{"formula": "orthorhombic ordered Mg0.25Zn0.75O", "sg": "Pmc21, orthorhombic", "case": "N-on-O substitution (site 1 of 4), 12.5% N doping", "xc": "r²SCAN", "calculated E_LUMO − E_HOMO [eV]": 0.000}
{"formula": "CaY3", "case": "(0001)-oriented film, t_film ≈ 11 Å, surface ∥ parent {0001}_hex, Mg replacing the outermost Ca", "xc": "HSE06", "remark": "doubtful: this k-mesh is coarse for a metal", "electron work function [eV]": 3.1}
{"formula": "Al8AsSb7", "sg": "P3m1", "xc": "HSE06", "calculated largest E_g near the Fermi energy [eV]": 0.914, "calculated E_LUMO − E_HOMO [eV]": 0.914}
{"formula": "orthorhombic CsNa2F3(010) slab", "sg": "Immm, orthorhombic", "case": "slab thickness = 6.9 Å", "xc": "LDA", "VBM depth below vacuum [eV]": 6.0}
{"formula": "orthorhombic Ta3NbW2Ru2", "sg": "Pmm2, orthorhombic", "case": "neutral Ru monovacancy, 32-atom supercell", "xc": "PBEsol", "electronic density of states near the Fermi level (within about 0.4 eV) [states/eV per atom]": 0.548}
{"formula": "trigonal LaAuZnAs2(11-20) slab", "sg": "P3m1, trigonal", "case": "slab thickness = 8.6 Å", "xc": "vdW-DF3-opt1", "VBM depth below vacuum [eV]": 4.1}
{"formula": "monoclinic HfGe2", "sg": "C2/c, monoclinic", "case": "Ta-on-Hf substitution, on 1 of 10 sublattice sites", "xc": "r²SCAN", "energy of substitution [eV]": 1.5}
{"formula": "orthorhombic Ba2SnBi2(001) slab", "sg": "Immm, orthorhombic", "case": "slab thickness = 10.2 Å", "xc": "mBEEF", "electronic density of states near the Fermi level (within about 0.2 eV) [states/eV per atom]": 0.608}
{"formula": "hexagonal Ta2WN3(11-20) slab", "sg": "P-6m2, hexagonal", "case": "slab thickness = 8.7 Å", "xc": "LDA", "electron work function [eV]": 4.5}
{"formula": "cubic ReTe2(001) slab", "sg": "Pa-3, cubic", "case": "slab thickness = 6.5 Å", "xc": "vdW-DF2", "electron work function [eV]": 4.1}
{"formula": "orthorhombic Au2Cu3(110) slab", "sg": "Immm, orthorhombic", "case": "slab thickness = 8.6 Å", "xc": "SG4", "electron work function [eV]": 4.9}
{"formula": "tetragonal ZnSe(110) slab", "sg": "P42/mnm, tetragonal", "case": "slab thickness = 12.1 Å", "xc": "PBEsol", "remark": "doubtful: the cell's symmetry or starting geometry may have kept it from a lower structure", "calculated bandgap energy [eV]": 0.0, "measured": "bulk ZnSe (phase not stated): band gap = 2.82 eV (6 K, direct, two-photon spectroscopy)"}
{"formula": "tetragonal Ba2CuTeO6", "sg": "I4/mmm, tetragonal", "case": "Nb-on-Te substitution, on 1 of 4 sublattice sites", "xc": "r²SCAN", "average bond length at the dopant site (6 nearest neighbors) [Å]": 2.011}
{"formula": "orthorhombic Y2FeC4", "sg": "Ibam, orthorhombic", "case": "neutral C monovacancy (7-fold site), 28-atom supercell", "xc": "HSE12", "electronic density of states near the Fermi level (within about 0.4 eV) [states/eV per atom]": 0.172}
{"formula": "hexagonal ScTe", "sg": "P63/mmc, hexagonal", "case": "S-on-Te substitution (site 2 of 2), 25% S doping", "xc": "PBEsol", "remark": "doubtful: the average over energy may be far from the value at the Fermi level itself, and can even change the other way", "electronic density of states near the Fermi level (within about 0.4 eV) [states/eV per atom]": 0.663}
{"formula": "Sr2PtNiO6", "sg": "R-3", "case": "Ba substituting for Sr, 1 in 6", "xc": "r²SCAN", "remark": "doubtful: the cell isn't fully relaxed", "energy of substitution [eV]": -0.2}
{"formula": "tetragonal La3Cu(110) slab", "sg": "P4/mmm, tetragonal", "case": "slab thickness = 10.3 Å", "xc": "r²SCAN", "electronic density of states near the Fermi level (within about 0.2 eV) [states/eV per atom]": 1.228}
{"formula": "Pt2Cu3", "sg": "P4/mmm", "case": "Fe substituting for Cu (site 2 of 4), 8.33% Fe", "xc": "r²SCAN", "lattice parameter a [Å]": 2.772, "unit-cell parameter c [Å]": 17.05, "relative change in volume per atom [%]": 0.401}
{"formula": "Cu2ZrTe3", "sg": "C2/m", "xc": "HSE12s", "calculated minimum direct band gap [eV]": 0.604}
{"formula": "PdSnSe4", "sg": "P2/m", "case": "sheet, 1 layer", "xc": "r2SCAN+D3(BJ)", "VBM depth below vacuum [eV]": 5.9}
{"formula": "hexagonal CaPtAs(11-20) slab", "sg": "P-6m2, hexagonal", "case": "slab thickness = 4.2 Å", "xc": "PBEsol", "γ_surf [J/m^2]": 1.0}
{"formula": "monoclinic Fe3Co2Pt4(001) slab", "sg": "C2/m, monoclinic", "case": "slab thickness = 15.0 Å", "xc": "PBEsol", "electronic density of states near the Fermi level (within about 0.2 eV) [states/eV per atom]": 0.837, "near-E_F spin polarization [%]": -46.40, "maximum local spin moment [Bohr magnetons]": 3.113}
{"formula": "CsCl-type PdAl", "case": "Ga-on-Pd substitution, 25% Ga doping", "xc": "r2SCAN+SOC", "electronic density of states near the Fermi level (within about 0.4 eV) [states/eV per atom]": 0.258}
{"formula": "monoclinic Sn4Hf3ZrS12", "sg": "Pm, monoclinic", "xc": "HSE06", "remark": "doubtful: it includes the strain energy of another functional's geometry", "excess enthalpy over a mechanical mixture of Pnma SnZrS3 and Pnma SnHfS3 [meV/atom]": 0.150}